When Ag₄CdP₁₂ in #14 is calculated with Slack's formula on r2SCAN's elastic constants, the lattice thermal conductivity estimated with the Slack equation at room temperature is 1.2 W/m·K. When NiO₅Pd₄ in #84 is calculated with Slack's formula on r2SCAN+U's elastic constants, the lattice thermal conductivity estimated with the Slack equation at room temperature is 1.0 W/m·K. We ran Slack's formula on r2SCAN's elastic constants on KCaWReO8 in P2/c and found that its lattice thermal conductivity estimated with the Slack equation at room temperature is 1.0 W/m·K. When Cu7MgGe8O24 in P2/m is calculated with Slack's formula on r2SCAN's elastic constants, the lattice thermal conductivity estimated with the Slack equation at room temperature is 1.1 W/m·K. We ran Slack's formula on r2SCAN's elastic constants on MgO₆SrTe₂ in #62 and found that its lattice thermal conductivity estimated with the Slack equation at room temperature is 0.7 W/m·K. When BeB2S4 in I-4 is calculated with Slack's formula on r2SCAN's elastic constants, the lattice thermal conductivity estimated with the Slack equation at room temperature is 42.7 W/m·K. When LaNdO2(O2) in Cm is calculated with Slack's formula on r2SCAN's elastic constants, the lattice thermal conductivity estimated with the Slack equation at room temperature is 8.1 W/m·K. We ran Slack's formula on r2SCAN's elastic constants on Al₁₀MgO₁₆ in #160 and found that its lattice thermal conductivity estimated with the Slack equation at room temperature is 12.8 W/m·K.